Calculated properties

[r2SCAN+D3(BJ)] Sr₂CaWN₄ [Pmn2₁], point defect Nb(W), site fraction 1/4: net spin moment of the cell = 0.990 μB, largest spin moment on one atom = 0.345 μB
[PET-OMAD-S (machine-learned potential)] Cu₂Au₇ [P-31m]: shear modulus (Hill average) = 23.36 GPa, Young's modulus (Hill average) = 66.83 GPa, elastic constant C11 = 190.8 GPa, elastic constant C12 = 143.1 GPa, elastic constant C13 = 140.2 GPa, elastic constant C33 = 207.5 GPa
[DFT-r2SCAN] SrRh₂ [P6₃/mmc], (10-10) face, 9.3-Å-thick slab: surface energy = 1.13 J/m²
[rev-vdW-DF2] Cd₃InGaO₆ [R3m]: theoretical gap between filled and empty levels = 0.079 eV
[SCAN] GaAl4Sb5 [I-4m2], (100) surface, 8.7 Å film: ionization energy = 5.00 eV
[DFT-HSE06] Ti₄Ru₃Cu [Pmmm]: density of states within about 0.4 eV of the Fermi level = 0.432 states/eV per atom
[DFT-HSE06] CaV2Ga4 [I4/mmm], (101) surface, 8.1 Å film: density of states within about 0.2 eV of the Fermi level = 0.380 states/eV per atom
[BEEF-vdW] Ru₂Rh₃Pt₂ [C2/m]: density of states within about 0.4 eV of the Fermi level = 1.371 states/eV per atom
[PBEsol+U] CsNiC₃N₃S₃ [P2₁/c], neutral point defect Va(N) (site 2 of 3), 44 atoms per supercell: net spin moment of the cell = 7 μB, largest spin moment on one atom = 1.580 μB
[DFT-r2SCAN] NbIr2Rh [P4/mmm], Ta substituting for Nb, 12.5% Ta: lattice constant a = 3.895 Å, lattice constant c = 3.874 Å, mean distance from the doped site to its 12 nearest neighbours = 2.749 Å, change in volume per atom = -0.013 %
[DFT (LDA)] CsB₃H₈ [Cmcm], neutral point defect Va(B) (3-fold site), 72-atom simulation cell, with respect to the elemental phases (remark: doubtful: it includes the strain energy of another functional's geometry): formation energy = 2.74 eV
[DFT-r2SCAN] CuGa4Al [I4/mcm]: density of states within about 0.4 eV of the Fermi level = 0.301 states/eV per atom
[DFT-HSE06] Ru₂Co₃, (100)-oriented slab, around 11 Å thick, {211} surface in the parent cubic setting, substitutional Ag on the outermost Ru sites: theoretical band gap = 0.00 eV
[MGGAC] Pb₃S₂Se [P2₁/m], (1 0 0) face, 14.6-Å-thick slab: ionization energy = 5.02 eV
[DFT-PBEsol] LaIr₂Ge₂ [P4/nmm], neutral point defect Va(Ge) (5-fold site), 30 atoms per supercell: density of states within about 0.4 eV of the Fermi level = 0.566 states/eV per atom
[DFT-HSE06] ZrPd9Sb2 [P4/mmm], neutral Zr-on-Sb antisite, 24-atom cell: density of states within about 0.4 eV of the Fermi level = 0.299 states/eV per atom